When Co4RuNi in P-6m2 is calculated with PBEsol+DMFT, the largest lasting magnetic moment of any d shell in the paramagnetic regime is 0.795 μB, the maximum short-time (τ = 0) d-shell moment is 1.619 μB and the mass enhancement m*/m is 2.031. When NiGaSi2O6 in R3 (R3 order with 100% unlike pairs) is calculated with PBEsol+DMFT, the largest lasting magnetic moment of any d shell in the paramagnetic regime is 0.973 μB and the maximum short-time (τ = 0) d-shell moment is 1.013 μB.